Simulation summary

MnSn(PO4)2 (space group C2/m, #12) by r2SCAN+U → net moment 0.00 μB per atom
CaLa2Ag4Zn2Al5 (space group Immm, #71) by r²SCAN → shear modulus 42 GPa, Young's modulus 106 GPa
Ag3TeS (space group P-1) by r2SCAN+rVV10 → volume 21.8 Å³ per atom
rock-salt calcium telluride (space group Fm-3m, #225) by r2SCAN+rVV10 → shear modulus 27 GPa, Young's modulus 68 GPa
YFe4Al8 (space group I4/mmm, #139) by r²SCAN → energy of formation -0.38 eV per atom
LaRuSi (space group P4/nmm, #129) by r²SCAN → energy of formation -0.85 eV per atom
Ge2Te3 (space group P-31m, #162) by r²SCAN → shear modulus 10 GPa, Young's modulus 26 GPa
(0001)-oriented 4H(a)-tantalum diselenide surface by r2SCAN+rVV10 → surface energy 0.20 J/m²